Computed values

Within optB88-vdW//r2SCAN+rVV10, the reaction O-[C3H9Si]* + ZnEt2 → O-ZnEt* + [C3H9Si]Et (ZnEt2 = diethylzinc) at a full inhibitor layer of (dimethylamino)trimethylsilane (bound by SiMe3(NMe2) + H* → SiC3H9* + C2H7N; 2.5 per nm²), less one molecule per cell, on amorphous HfO2 with 6.7 OH per nm² (1.19 nm² cell) (remark: not checked against measurements; one patch of a glass that a learned potential made) is found to have an apparent activation energy relative to the separated reactants of 1.22 eV, an activation energy E$_{a}$ referenced to the adsorbed state of 2.20 eV, a reaction energy before product desorption, relative to the separated reactants of -0.32 eV and a ΔE$_{r}$ for non-interacting reactants going to non-interacting products of 0.18 eV.

The reaction Ru(PhEt)(Et-chd) → Ru(PhEt)* + Et-chd* (Ru(PhEt)(Et-chd) = (1-ethyl-1,4-cyclohexadiene)(ethylbenzene)ruthenium) at a full inhibitor layer of acetylacetone (enol) (bound by Hacac → C5H7O2* + ½ H2; 2.7 per nm²) on bare Cu(111) (1.48 nm² cell) was studied in rev-vdW-DF2//r2SCAN+rVV10 (remark: not checked against measurements; a spectator ligand has slipped on or left its metal; an unconfirmed saddle; the inhibitors move aside, over an unknown barrier), where its apparent activation energy relative to the separated reactants equals 2.15 eV, its activation energy E$_{a}$ referenced to the adsorbed state equals 2.80 eV and its E$_{TS}$(inhibited) − E$_{TS}$(uninhibited), each at its best site equals 1.93 eV.

Within optB88-vdW//r2SCAN+rVV10, the reaction [C4H9S]* + HfCl4 → Cl* + [C4H9S]HfCl3* at a full inhibitor layer of butanethiol (bound by BuSH → C4H9S* + ½ H2; 5.7 per nm²), less one molecule per cell, on (2×2) oxygen-covered Ru(0001) surface (¼ ML in threefold hcp sites) (cell footprint 1.76 nm²) (remark: not checked against measurements; the reference layer relaxed to a lower form; the top may be a constrained point on the way into the layer) is found to have an apparent activation energy relative to the separated reactants of 1.61 eV.

The reaction O-[C3H9Si]* + ZrCp(NMe2)3 → O-Zr(C5H5)(NMe2)2* + [C3H9Si]NMe2 (ZrCp(NMe2)3 = (cyclopentadienyl)tris(dimethylamido)zirconium) at a full inhibitor layer of (dimethylamino)trimethylsilane (bound by SiMe3(NMe2) + H* → SiC3H9* + C2H7N; 2.8 per nm²), less one molecule per cell, on amorphous SiO$_{2}$ surface bearing 4.1 OH groups per nm² (cell footprint 1.45 nm²) was studied in optB88-vdW//r2SCAN+rVV10 (remark: not checked against measurements; a higher saddle may lie on the way; from a constrained structure, not a true saddle; one patch of a glass that a learned potential made; the slab has a lower form), where its apparent activation energy relative to the separated reactants equals 1.82 eV and its activation energy E$_{a}$ referenced to the adsorbed state equals 2.86 eV.

The reaction Mo(cht)(CO)3 → C10H7MoO3* + H* (by C-H scission, on the surface's metal atoms; Mo(cht)(CO)3 = tricarbonyl(cycloheptatriene)molybdenum) at a full inhibitor layer of ethanol (bound by EtOH → C2H5O* + ½ H2; 6.7 per nm²) on clean TiN(100) (cell footprint 1.78 nm²) was studied in r2SCAN+rVV10 (remark: not checked against measurements; from a constrained structure, not a true saddle; other bonds change too), where its apparent activation energy relative to the separated reactants equals 2.46 eV and its E$_{TS}$(inhibited) − E$_{TS}$(uninhibited), each at its best site equals 3.17 eV.

Within rev-vdW-DF2//r2SCAN+rVV10, the reaction [C4H9S]* + Si2Cl6 → Cl* + [C4H9S]Si(SiCl3)Cl2 at a full inhibitor layer of butanethiol (bound by BuSH → C4H9S* + ½ H2; 6.1 per nm²) on bare tungsten(110) (cell footprint 1.48 nm²) (remark: not checked against measurements; an inhibitor lifts off the surface, over an unknown barrier; from a constrained structure, not a true saddle) is found to have an apparent activation energy relative to the separated reactants of 3.28 eV and an activation energy E$_{a}$ referenced to the adsorbed state of 3.58 eV.

Within ωB97M-V//r2SCAN+rVV10, the reaction O-H* + MoO2Cl2 → O-MoO2Cl* + HCl at a full inhibitor layer of octylphosphonic acid (bound by OctPO3H2 → OctPO3H2*; 4.5 per nm²), less one molecule per cell, on amorphous Al$_{2}$O$_{3}$ surface bearing 7.2 OH groups per nm² (cell footprint 1.11 nm²) (remark: not checked against measurements; from a constrained structure, not a true saddle; one patch of a glass that a learned potential made; the reference layer relaxed to a lower form; the slab has a lower form; the top may be a constrained point on the way into the layer) is found to have an apparent activation energy relative to the separated reactants of 0.07 eV.

The reaction O-H* + Ru(EtCp)2 → O-Ru(EtCp)* + EtCpH (Ru(EtCp)2 = bis(ethylcyclopentadienyl)ruthenium) at a full inhibitor layer of butylphosphonic acid (bound by BuPO3H2 → PC4H10O3* + H*; 2.8 per nm²) on wurtzite-structure (B4) CoO(0001) with 5.7 bridging OH per nm², standing in for the native oxide of cobalt (cell footprint 1.40 nm²) was studied in optB88-vdW//r2SCAN+rVV10 (remark: not checked against measurements; an unconfirmed saddle; this method nearly closes the oxide's gap), where its apparent activation energy relative to the separated reactants equals 2.86 eV, its activation energy E$_{a}$ referenced to the adsorbed state equals 4.15 eV and its E$_{TS}$(inhibited) − E$_{TS}$(uninhibited), each at its best site equals 2.23 eV.